DFT results

Formula	Symmetry	System	experiment	Theory	Remark	Result
CaHgSn	-	(10-10)-oriented slab, thickness ≈ 8 Å, Au substituted for the outermost Hg	-	r2SCAN	-	calculated band gap 0.00 eV
ordered MoSSe0.5Te0.5	-	Br substitutional on Se in a sheet, 1/6 substitution	-	HISS	doubtful	E_vac − E_CBM 3.81 eV
inverse trirutile Cr2TeO6(001)	-	9.1-Å-thick slab	-	HSE06	-	mean NN distance 1.791 Å; z_max − z_min of the slab's atomic positions 8.924 Å
cadmium dibromide	R-3m, no. 166	2D form, 3L	-	r²SCAN+rVV10	-	E_vac − E_CBM 3.95 eV
ThPt2B2C	I4/mmm, no. 139	-	band gap 0 eV (LuNi2B2C type, a metal, no gap)	SOGGA	-	calculated band gap 0.00 eV
ordered TlOCl0.5Br0.5	Pmm2, no. 25	2D form, 3L	-	r²SCAN+D3(BJ)	doubtful	ionization energy 7.83 eV
ScNbPt2Sn2(100)	Pmn21, no. 31	6.6-Å-thick slab	-	r2SCAN	-	vacuum work function 4.22 eV
Pb4AsI5	C2/m	-	-	HSE06	-	a 20.18 Å; lattice constant b 4.541 Å; cell length c 9.132 Å; calculated density 6.269 g cm⁻³; mean NN distance 3.132 Å; lattice parameter β (conventional cell) 103.1 deg
Hf3RuPd2	-	(110)-oriented slab, thickness ≈ 9 Å, Cu substituted for the outermost Pd	-	r2SCAN	-	vacuum work function 3.99 eV
Hf3CrAl2C2	P3m1, no. 156	Si substitutional on C (next to 3 Cr and 3 Hf), 1/8 substitution	-	r2SCAN	doubtful	substitution energy 1.43 eV
Ti4TaN4(100)	I4/m, no. 87	10.0-Å-thick slab	-	PBEsol	-	vacuum work function 3.04 eV
Ni4SnSiO8	F-43m	-	-	PBEsol	-	formation energy from the elements -1.30 eV per atom